Simulation summary

1. LaAg2InF8 [P2/m]: r2SCAN + spin-orbit coupling valence spin splitting 0.00 meV, valence spin splitting coefficient α 0.00 eV Å, conduction spin splitting 0.00 meV, conduction spin splitting coefficient α 0.00 eV Å
2. ZnSi64 [P-43m]: r2SCAN + spin-orbit coupling valence spin splitting 0.00 meV, conduction spin splitting 0.00 meV
3. AgBr7 [P-1]: r2SCAN + spin-orbit coupling valence spin splitting 0.00 meV, valence spin splitting coefficient α 0.00 eV Å, conduction spin splitting 0.00 meV, conduction spin splitting coefficient α 0.00 eV Å
4. NaSbBr2Cl4 [P42/m]: r2SCAN + spin-orbit coupling valence spin splitting 0.00 meV, valence spin splitting coefficient α 0.00 eV Å, conduction spin splitting 0.00 meV, conduction spin splitting coefficient α 0.00 eV Å
5. Ga2Br2Cl [P-1]: r2SCAN + spin-orbit coupling valence spin splitting 0.00 meV, valence spin splitting coefficient α 0.00 eV Å, conduction spin splitting 0.00 meV, conduction spin splitting coefficient α 0.00 eV Å
6. orthorhombic CaHfO3: r2SCAN + spin-orbit coupling valence spin splitting 0.00 meV, valence spin splitting coefficient α 0.00 eV Å, conduction split off energy 0.24 eV, conduction spin splitting 0.00 meV, conduction spin splitting coefficient α 0.00 eV Å
7. Sr2V(PO4)3 [C2/c]: r2SCAN + spin-orbit coupling valence spin splitting 0.00 meV, valence spin splitting coefficient α 0.00 eV Å, conduction spin splitting 0.00 meV, conduction spin splitting coefficient α 0.00 eV Å
8. monoclinic Na3ScF6: r2SCAN + spin-orbit coupling valence spin splitting 0.00 meV, valence spin splitting coefficient α 0.00 eV Å, conduction spin splitting 0.00 meV, conduction spin splitting coefficient α 0.00 eV Å
9. SrSnSi3O9 [P-6c2]: r2SCAN + spin-orbit coupling valence spin splitting 6 meV, conduction spin splitting 0.00 meV
10. C12H12N10O10S2Zn [P-1]: r2SCAN + spin-orbit coupling valence spin splitting 0.00 meV, valence spin splitting coefficient α 0.00 eV Å, conduction spin splitting 0.00 meV, conduction spin splitting coefficient α 0.00 eV Å
11. LiRhS2 [P-3m1]: r2SCAN + spin-orbit coupling valence spin splitting 0.00 meV, valence spin splitting coefficient α 0.00 eV Å, conduction spin splitting 0.00 meV, conduction spin splitting coefficient α 0.00 eV Å
12. In3GaF6 [Fm-3m]: r2SCAN + spin-orbit coupling valence spin splitting 0.00 meV, valence spin splitting coefficient α 0.00 eV Å, conduction spin splitting 0.00 meV, conduction spin splitting coefficient α 0.00 eV Å
13. Tl4CdI6 [P4/mnc]: r2SCAN + spin-orbit coupling valence spin splitting 0.00 meV, valence spin splitting coefficient α 0.00 eV Å, conduction spin splitting 0.00 meV, conduction spin splitting coefficient α 0.00 eV Å
14. NaLi2LaP2 [P-3m1]: r2SCAN + spin-orbit coupling valence spin splitting 0.00 meV, valence spin splitting coefficient α 0.00 eV Å, conduction spin splitting 0.00 meV, conduction spin splitting coefficient α 0.00 eV Å
15. NaYP4O12 [P21/c]: r2SCAN + spin-orbit coupling valence spin splitting 0.00 meV, valence spin splitting coefficient α 0.00 eV Å, conduction spin splitting 0.00 meV, conduction spin splitting coefficient α 0.00 eV Å
16. C8H7BrClNO [P21/c]: r2SCAN + spin-orbit coupling valence spin splitting 0.00 meV, valence spin splitting coefficient α 0.00 eV Å, conduction spin splitting 0.00 meV, conduction spin splitting coefficient α 0.00 eV Å